{"formula": "CNH adsorbed on Si-terminated t-WSi2(112)", "xc": "rev-vdW-DF2", "remark": "the surface itself rearranges", "q_Bader(ads) [e]": -2.11, "ΔWF on adsorption, 1.24 nm² per adsorbate [eV]": -0.28, "highest unscaled harmonic adsorbate frequency ω_max [cm⁻¹]": 3339}
{"formula": "reaction BCl* + H* → HCl* + B* on Ru(0001)", "xc": "harmonic transition-state theory on optB88-vdW//rev-vdW-DF2", "remark": "the same calculation in rev-vdW-DF2 missed its lab check on barriers; only an estimate, as no saddle converged", "log10 of the site-normalized forward rate constant in s⁻¹ at unit coverages, 200 °C": -7.5, "log10 of the site-normalized forward rate constant in s⁻¹ at unit coverages, 300 °C": -3.8, "log10 of the site-normalized forward rate constant in s⁻¹ at unit coverages, 400 °C": -1.1, "lg(k_rev/s⁻¹) at 300 °C, site-normalised, unit coverages": 9.8}
{"formula": "sublimation 1/4 Zn4(OCH2tBu)4(Et)4(s) → ZnC7H16O(g)", "case": "crystal of discrete molecules packed in P42/n, 2 f.u. in the primitive cell", "xc": "rev-vdW-DF2", "remark": "this method missed its lab check on differences between like compounds; probably too high, as the crystal has no thermal expansion or disorder; a very soft mode may overstate the entropy and pressure", "ΔS_subl (T = 298 K, P = 1 bar) [J/(mol K)]": 235}
{"formula": "α-cristobalite SiO2(101) with 4.9 single silanols per nm²", "case": "loss peak (mostly the O-H stretch of OH bonded to Hf; the lower in wavenumber of 2 such) in the infrared difference spectrum (after less before, reacting groups only, field normal to the surface, 20 cm-1 line width) of the step Hf-O-H* + SiH3(NiPr2) → Hf-O-SiH3* + HNiPr2 (earlier: HfCl4 binds at O-H and loses Cl as HCl, then H2O replaces the grafted group's Cl with OH, releasing HCl (three times)), 1.6 nm² cell", "xc": "r2SCAN+rVV10", "remark": "such values missed their lab check in r2SCAN+rVV10; the product may have lower forms", "harmonic frequency ω [cm⁻¹]": 3802}